Simulation summary

At the r2SCAN level, the (110) surface of rock-salt InAs (Fm-3m) (ending in half a plane of InAs over InAs) shows a directionally averaged tensile surface stress of 0.3 N/m.

At the r2SCAN level, the (130) LaCo<sub>4</sub>B<sub>4</sub> surface (P4<sub>2</sub>/n, tetragonal) (B-terminated, with CoB beneath) shows a directionally averaged tensile surface stress of 1.2 N/m.

According to r2SCAN, the (001) surface of ZrRuP (Pnma) (ending in Ru over P) has a directionally averaged tensile surface stress of 1.8 N/m.

According to r²SCAN+rVV10, the (010) surface of BiCuO2 (P21/m) (ending in BiCuO2 over BiCuO2) has a directionally averaged tensile surface stress of 0.0 N/m.